Simulation summary

formula  space group  functional  remark  formation energy [eV per atom]
Pb₄ZnS₄Se  R3m  GGA-PBEsol  -  -0.38
HfZrTi₂S₄Se₄  C2/m  rev-vdW-DF2  -  -1.37
WMoSe₃Te  P-3m1  rev-vdW-DF2  -  -0.47
Cd₂Hg₂ZnSe₅  I-4m2  HSE  -  -0.59
Sc₂PtAl₄Ge₂  I4/mmm  LDA  doubtful: it includes the strain energy of another functional's geometry  -0.72
Cs₄Rb₂SbP  P-6m2  r²SCAN  -  -0.40
Mn6C2O  P42/mnm  r²SCAN  -  -0.33
Na₃Al₃Ga₂N₆  P-6  LDA  -  -0.56